Simulation summary

When the point defect As<sub>Se</sub> in orthorhombic YNbO<sub>2</sub>(SeO<sub>3</sub>)<sub>2</sub> [Cmce] is calculated with the study of a defect (r²SCAN, against HSE06's band edges, with one trapped carrier's self-interaction removed), the mid-gap defect formation energy in the most favourable chemical-potential limit is 0.91 eV. When vanadium substituting for Si in pyrite-type SiN<sub>2</sub> is calculated with the study of a defect (r²SCAN, against HSE06's band edges), the mid-gap defect formation energy in the most favourable chemical-potential limit is 0.81 eV.